Computed values

At the PBEsol level, a hexagonal CrN(11-20) slab in P-6m2, hexagonal (4.0 Å thick) (remark: doubtful) shows a density of states within about 0.2 eV of the Fermi level of 0.935 states/eV per atom. At the r2SCAN+SOC level, a (010)-oriented slab of Pd3P (thickness ≈ 7 Å) shows a density of states within about 0.2 eV of the Fermi level of 0.339 states/eV per atom.